{"compound": "orthorhombic RhAgF₄", "space_group": "Cmmm, No. 65", "method": "r2SCAN+D3(BJ)", "remark": "without LO-TO splitting", "highest phonon wavenumber at q = 0 (without LO–TO splitting) [1/cm]": 526}
{"compound": "β-MoSi2", "space_group": "P6222", "system": "+1.2% biaxial strain in the (10-10) plane", "method": "PBEsol", "energy difference ΔE with respect to the unstrained lattice [meV per atom]": 5.986, "avg. in-plane stress (+ = tension) [GPa]": 5.929}